{"compound": "Sr3Ga3Ge2SbO14", "space_group": "P321", "system": "biaxial ε∥ = +1.5%, (0001) plane", "method": "DD-RSH-CAM", "calculated smallest direct gap [eV]": 7.170}